With r2SCAN-D4/SMD//B3LYP-D4, we obtain for the In–As bond-breaking reaction of the InAs model cluster In(OH)2(H2O)-AsH2 with AcOH in water (plus 3 explicit H2O, etchant conc. 1 M, route beginning with attachment of the incoming group to the metal) (remark: this method missed its lab check; includes the metal's uptake of water; the metal may hold too few waters) a ΔG of the reactant complex vs. separated reactants (25 °C) of -26.8 kJ mol⁻¹, a ΔG of TS1 for In-O bond formation at 25 °C with respect to the separate reactants of -14.1 kJ mol⁻¹, a relative Gibbs energy of intermediate 1 (bond intact, new group other than H2O on the metal center, 25 °C, separated reactants = 0) of -43.4 kJ mol⁻¹, a ΔG‡ of TS2 (In–O bond making with H transfer, 25 °C) measured from the separated reactants of 42.0 kJ mol⁻¹, a G_rel of intermediate 2 after coordination of a new non-water ligand to the metal and before bond cleavage (25 °C, reference: separated reactants) of -5.7 kJ mol⁻¹ and a free energy at 25 °C of the third activated complex (cleavage of the In-O bond) with the separated reactants taken as zero of 34.7 kJ mol⁻¹.